| compound | space group | functional | lattice constant a [Å] | lattice constant c [Å] |
|---|---|---|---|---|
| tetragonal Zr₄CoAs | P4/mcc | DFT-PBE | 6.488 | 5.517 |